{"compound": "trigonal tantalum disilicide", "space_group": "P3_112", "system": "Bi incorporated on the Si sublattice (Bi(Si)), 1/18 substitution", "method": "GGA-PBEsol", "density of states within about 0.4 eV of the Fermi energy [states/eV per atom]": 0.315}